First-principles data

crystal; space group; theory; remark; energy of mixing from AgHgTeI and AuHgTeI in the Pmma structure [meV/atom]
Hg₄Au₃AgTe₄I₄; No. 6; r²SCAN0; doubtful: it includes the strain energy of another functional's geometry; -10.61